{"formula": "monoclinic Ti6N5", "sg": "#12", "xc": "r2SCAN+rVV10", "work of adhesion to sapphire(0001) (r2SCAN+rVV10) [J/m2]": 1.14}